First-principles data

clean (110)-oriented RuAl surface, surface Al atom (bonded to 6 Ru and 3 Al, and to Co of the adsorbate; level with the adsorbate-free surface's top heavy atom; one of 2 alike) beside intact adsorbed CoCp2, coverage 1.00 per nm² by RPBE ΔSCF on r2SCAN+rVV10 geometries (remark: its lab check passed, but had no case like this; partly dissociated, with a bond stretched by over 18%; may be in another magnetic state; at best metastable, as a reacted form is lower) => core-level Al 2p3/2 binding-energy shift (relative to the substrate's own line) 0.04 eV
cubic diamond (C), defect pair of a single vacancy and substitutional Si, net spin 1 μB at charge -1 and 0 μB at charge -2 by HISS (remark: such values missed their lab check) => vertical emission energy if radiative (electron capture at charge -1) 3.20 eV, vertical photoionization energy (electron release from charge -2) 3.66 eV, vertical emission energy if radiative (hole capture at charge -2) 2.36 eV, vertical photoionization energy (hole release from charge -1) 2.82 eV
Ar at the Σ5 (001) twist grain boundary in bcc Mo, one solute atom per 0.99 nm² by r2SCAN meta-GGA (remark: not checked against measurements) => free-surface segregation energy from a substitutional site in bulk Mo (negative if bound) (solute left where the cleavage finds it) -8.26 eV
diamond (Fd-3m) with As on 1.56% of the C sites (2.8×10²¹ cm⁻³), periodic array of neutral dopants, at the undoped r2SCAN lattice, no spin-orbit coupling by r2SCAN meta-GGA (remark: not checked against measurements) => shift of the valence band edge on doping (aligned at the host's cores) -0.005 eV, spectral weight kept by the valence band edge 97 %, share of the valence band edge on As 2.3 %, shift of the conduction band edge on doping (aligned at the host's cores) -0.215 eV, spectral weight kept by the conduction band edge 97 %, share of the conduction band edge on As 8.0 %